Calculated properties

Within GGA-PBEsol, the band of the Si-O stretch of OH bonded to Si (mixed with the motion of the slab's own bonds; bend of OH bonded to Si; the higher in wavenumber of 2 such; 6 modes per cell) at the reacting site after the step Hf-O-H* + ZrCl4 → Hf-O-ZrCl3* + HCl (earlier: HfCl4 binds at O-H and loses Cl as HCl, then H2O replaces the grafted group's Cl with OH, releasing HCl (three times)) on SiO2(101) (α-cristobalite, 4.9 single silanols/nm²) (1.6 nm² cell) (remark: the product may have lower forms) is found to have an average bond length for the stretching mode of 1.627 Å.